Computed values

Al3 Ge2 Sc2 (space group No. 12), (100) facet, thickness t = 4.8 Å by r2SCAN+SOC => density of electronic states g(E) within roughly 0.2 eV on either side of the Fermi level 0.548 states/eV per atom